First-principles data

At the rev-vdW-DF2 level, the reaction Sc(cyclo[CCHCHCHCH])* → Sc* + cyclo[CCHCHCHCH]* on Al/Sc-terminated Al3Sc(111) precovered with 13.8 Al per nm² (supercell area of 1.16 nm²) (remark: DFT didn't follow the whole path) shows a Sc-C bond length in the transition state (breaking bond) of 3.25 Å, a magnitude of the imaginary vibrational wavenumber at the saddle point, slab kept rigid of 79 cm^-1, a Bader charge on the adsorbate in the transition state (net) of -0.59 e and a ZPE difference between transition state and initial state of -0.06 eV.